Formula	Space group	Case	Theory	Remark	Result
Cu	Fm-3m, #225	foreign Mn atom on the (111) crystal face, unreconstructed stepped (332) surface with 11.7 Å wide terraces separated by close-packed, {111}-microfaceted B steps, one Mn every 7.6 Å along the step direction	DFT-PBEsol	not checked against measurements; the binding is too near zero to tell its sign	step-edge binding energy E_b (most favourable terrace site to most favourable step site, positive for attraction to the step) 0.02 eV; change in step line energy upon Mn segregation from the terrace to the step edge -2 meV/Å; log10 of the step-to-terrace site occupancy ratio (most stable site of each, dilute Boltzmann estimate at 25 °C) 0.3; log10 of the step-to-terrace site occupancy ratio (most stable site of each, dilute Boltzmann estimate at 200 °C) 0.2; log10 of the step-to-terrace site occupancy ratio (most stable site of each, dilute Boltzmann estimate at 400 °C) 0.1
Pd	Fm-3m, #225	foreign In atom on the (111) crystal face, unreconstructed stepped (332) surface with 12.7 Å wide terraces separated by close-packed, {111}-microfaceted B steps, one In every 8.2 Å along the step direction	DFT-PBEsol	not checked against measurements	step-edge binding energy E_b (most favourable terrace site to most favourable step site, positive for attraction to the step) 0.09 eV; change in step line energy upon In segregation from the terrace to the step edge -11 meV/Å; log10 of the step-to-terrace site occupancy ratio (most stable site of each, dilute Boltzmann estimate at 25 °C) 1.6; log10 of the step-to-terrace site occupancy ratio (most stable site of each, dilute Boltzmann estimate at 200 °C) 1.0; log10 of the step-to-terrace site occupancy ratio (most stable site of each, dilute Boltzmann estimate at 400 °C) 0.7
Ru	P63/mmc, #194	C adatom on the (0001) surface, (01-19) vicinal surface, no reconstruction, A/B step alternation, avg. terrace width 10.5 Å, B step (close-packed edge, triangular microfacet), 1 C per 8.1 Å of step length	RPBE on rescaled PBEsol geometries	not checked against measurements	step-edge binding energy E_b (most favourable terrace site to most favourable step site, positive for attraction to the step) -0.25 eV; change in step line energy upon C segregation from the terrace to the step edge 31 meV/Å; log10 of the step-to-terrace site occupancy ratio (most stable site of each, dilute Boltzmann estimate at 25 °C) -4.2; log10 of the step-to-terrace site occupancy ratio (most stable site of each, dilute Boltzmann estimate at 200 °C) -2.7; log10 of the step-to-terrace site occupancy ratio (most stable site of each, dilute Boltzmann estimate at 400 °C) -1.9
Mo	Im-3m, #229	foreign W atom on the (110) crystal face, (5 4 -1) vicinal without reconstruction, 11.5 Å wide terraces separated by steps running along [1-11], W–W spacing 8.1 Å parallel to the steps	DFT-PBEsol	not checked against measurements	step-edge binding energy E_b (most favourable terrace site to most favourable step site, positive for attraction to the step) 0.12 eV; change in step line energy upon W segregation from the terrace to the step edge -15 meV/Å; log10 of the step-to-terrace site occupancy ratio (most stable site of each, dilute Boltzmann estimate at 25 °C) 2.0; log10 of the step-to-terrace site occupancy ratio (most stable site of each, dilute Boltzmann estimate at 200 °C) 1.3; log10 of the step-to-terrace site occupancy ratio (most stable site of each, dilute Boltzmann estimate at 400 °C) 0.9
Pt	Fm-3m	adsorbed atomic H on the (111) surface, unreconstructed, with the B step (close-packed, with a triangular microfacet), on the vicinal (332) surface with terraces 12.8 Å wide, one H per 8.3 Å of step	RPBE on rescaled PBEsol geometries	not checked against measurements; a single point with large forces left, so relaxing it would change the energy; the binding is too near zero to tell its sign	step-edge binding energy E_b (most favourable terrace site to most favourable step site, positive for attraction to the step) -0.01 eV; change in step line energy upon H segregation from the terrace to the step edge 2 meV/Å; log10 of the step-to-terrace site occupancy ratio (most stable site of each, dilute Boltzmann estimate at 25 °C) -0.2; log10 of the step-to-terrace site occupancy ratio (most stable site of each, dilute Boltzmann estimate at 200 °C) -0.1; log10 of the step-to-terrace site occupancy ratio (most stable site of each, dilute Boltzmann estimate at 400 °C) -0.1
W	Im-3m, #229	foreign Cu atom on the (110) crystal face, (5 4 -1) vicinal without reconstruction, 11.6 Å wide terraces separated by steps running along [1-11], Cu–Cu spacing 8.2 Å parallel to the steps	r2SCAN+rVV10 on rescaled PBEsol geometries	not checked against measurements	step-edge binding energy E_b (most favourable terrace site to most favourable step site, positive for attraction to the step) 0.54 eV; change in step line energy upon Cu segregation from the terrace to the step edge -65 meV/Å; log10 of the step-to-terrace site occupancy ratio (most stable site of each, dilute Boltzmann estimate at 25 °C) 9.1; log10 of the step-to-terrace site occupancy ratio (most stable site of each, dilute Boltzmann estimate at 200 °C) 5.7; log10 of the step-to-terrace site occupancy ratio (most stable site of each, dilute Boltzmann estimate at 400 °C) 4.0